Calculated properties

HSE06 (partly with r2SCAN force constants) + T-matrix run on corundum (alumina), Zn dopant on an Al site, q = -1 (remark: not checked against measurements; the defect's scattering is probably a little low; a weak resonance can come from the cell's size) finished: phonon frequency at the scattering resonance = 4.5 THz
PBEsol (partly with r2SCAN force constants) + T-matrix run on zincblende Ge0.5Si0.5 [F-43m, cubic], Sb dopant on a Si site, ordered approximant, net defect charge +1 e (remark: not checked against measurements; the real, disordered material conducts heat much less well) finished: phonon frequency at the scattering resonance = 2.0 THz
r2SCAN + T-matrix run on silicon-I, N at an interstitial site, q = +1 (remark: not checked against measurements; rough, as an atom is too loosely held to be harmonic) finished: phonon frequency at the scattering resonance = 2.1 THz
r2SCAN + T-matrix run on wurtzite BeO [P63mc], Zn on Be's site, charge -2 (remark: not checked against measurements; the defect's scattering is probably a little low; a weak resonance can come from the cell's size) finished: phonon frequency at the scattering resonance = 4.0 THz
PBEsol (partly with r2SCAN force constants) + T-matrix run on rutile germanium dioxide [P42/mnm, tetragonal], Hf dopant on a Ge site, charge state q = 0 (remark: not checked against measurements) finished: phonon frequency at the scattering resonance = 1.7 THz
PBEsol (partly with r2SCAN force constants) + T-matrix run on zinc-blende InP [F-43m], C on In's site, neutral, 1 unpaired electron, C relaxed off the site (remark: not checked against measurements; leaves out scattering by the defect's spin or reorientation) finished: phonon frequency at the scattering resonance = 2.9 THz
r2SCAN + T-matrix run on wurtzite GaN [P63mc], F on N's site, charge +2 (remark: not checked against measurements; the defect's scattering is probably a little low; a weak resonance can come from the cell's size) finished: phonon frequency at the scattering resonance = 3.2 THz
PBEsol (partly with r2SCAN force constants) + T-matrix run on beta-Si3N4 [P63/m], As on N's site, 6h N site, charge +2, As relaxed off the site, like an interstitial beside a vacancy (remark: not checked against measurements; the defect's scattering is probably a little low; a weak resonance can come from the cell's size; this method makes the pure crystal's conductivity far too high) finished: phonon frequency at the scattering resonance = 2.7 THz
r2SCAN + T-matrix run on ZB indium arsenide, Ge dopant on an In site, q = +1 (remark: not checked against measurements; the defect's scattering is probably a little low; a weak resonance can come from the cell's size; the host's gap nearly or wholly closes in this functional) finished: phonon frequency at the scattering resonance = 2.4 THz
PBEsol (partly with r2SCAN force constants) + T-matrix run on rocksalt magnesium oxide, Mn dopant on a Mg site, uncharged, 5 unpaired e⁻ (remark: not checked against measurements; leaves out scattering by the defect's spin or reorientation) finished: phonon frequency at the scattering resonance = 5.3 THz
HSE06 (partly with r2SCAN force constants) + T-matrix run on indium gallium zinc oxide (ZnInGaO4) [R3m, rhombohedral], Ta dopant on a Zn site, ordered approximant, net defect charge +3 e (remark: not checked against measurements; the defect's scattering is probably a little low; a weak resonance can come from the cell's size; the real, disordered material conducts heat much less well) finished: phonon frequency at the scattering resonance = 1.9 THz
HSE06 (partly with r2SCAN force constants) + T-matrix run on diamond (carbon), B at an interstitial site, q = +1 (remark: not checked against measurements; from a small supercell, whose images affect the defect strongly) finished: phonon frequency at the scattering resonance = 7.4 THz
HSE06 (partly with r2SCAN force constants) + T-matrix run on hexagonal indium nitride, P dopant on a N site, charge state q = 0 (remark: not checked against measurements) finished: phonon frequency at the scattering resonance = 2.3 THz
r2SCAN + T-matrix run on cubic boron phosphide, As at an interstitial site, q = -1 (remark: not checked against measurements) finished: phonon frequency at the scattering resonance = 4.0 THz
PBEsol (partly with r2SCAN force constants) + T-matrix run on wurtzite zinc oxide, La dopant on a Zn site, q = +1 (remark: not checked against measurements; the defect's scattering is probably a little low; a weak resonance can come from the cell's size) finished: phonon frequency at the scattering resonance = 1.5 THz
HSE06 (partly with r2SCAN force constants) + T-matrix run on cubic BAs [F-43m], Fe on B's site, neutral, 1 unpaired electron (remark: not checked against measurements; leaves out scattering by the defect's spin or reorientation; rough, as its spin state depends on the k-points) finished: phonon frequency at the scattering resonance = 1.5 THz
PBEsol (partly with r2SCAN force constants) + T-matrix run on beta-gallium oxide [C2/m, monoclinic], H at an interstitial site, q = +1 (remark: not checked against measurements; the defect's scattering is probably a little low; a weak resonance can come from the cell's size; rough, as an atom is too loosely held to be harmonic) finished: phonon frequency at the scattering resonance = 2.1 THz
HSE06 (partly with r2SCAN force constants) + T-matrix run on baddeleyite-type hafnium oxide, Nb dopant on a Hf site, q = +1 (remark: not checked against measurements; the defect's scattering is probably a little low; a weak resonance can come from the cell's size; the host's anharmonic force constants fit less well than usual) finished: phonon frequency at the scattering resonance = 8.2 THz
PBEsol (partly with r2SCAN force constants) + T-matrix run on zincblende aluminum phosphide, Cu dopant on an Al site, q = -2 (remark: not checked against measurements; the defect's scattering is probably a little low; a weak resonance can come from the cell's size) finished: phonon frequency at the scattering resonance = 2.6 THz
r2SCAN + T-matrix run on wurtzite AlN [P63mc], V on Al's site, neutral, 2 unpaired electrons (remark: not checked against measurements; leaves out scattering by the defect's spin or reorientation) finished: phonon frequency at the scattering resonance = 4.6 THz
HSE06 (partly with r2SCAN force constants) + T-matrix run on α-germanium, Ta at a substitutional site, charge state -1, 2 unpaired electrons (remark: not checked against measurements; leaves out scattering by the defect's spin or reorientation; from a small supercell, whose images affect the defect strongly) finished: phonon frequency at the scattering resonance = 1.7 THz
r2SCAN + T-matrix run on B3 aluminum arsenide, Cu dopant on an Al site, q = -2 (remark: not checked against measurements; the defect's scattering is probably a little low; a weak resonance can come from the cell's size) finished: phonon frequency at the scattering resonance = 2.2 THz
r2SCAN + T-matrix run on c-boron nitride, Zr dopant on a B site, q = +1 (remark: not checked against measurements; the defect's scattering is probably a little low; a weak resonance can come from the cell's size) finished: phonon frequency at the scattering resonance = 4.6 THz
PBEsol (partly with r2SCAN force constants) + T-matrix run on 3C-silicon carbide, Cr dopant on a Si site, uncharged, 2 unpaired e⁻ (remark: not checked against measurements; leaves out scattering by the defect's spin or reorientation; from a small supercell, whose images affect the defect strongly) finished: phonon frequency at the scattering resonance = 6.3 THz